{"formula": "Ta2AlC", "sg": "P63/mmc", "case": "Be migration by the vacancy mechanism, on Al's site, paired with a vacancy of Al", "xc": "r²SCAN", "local magnetic moment on Be in the most stable configuration [μB]": 0, "ΔV_rel (ground state) [Å^3]": -4.2, "closest Be-Ta contact in the lowest-energy structure [Å]": 2.81, "closest Be-Al contact in the lowest-energy structure [Å]": 3.04}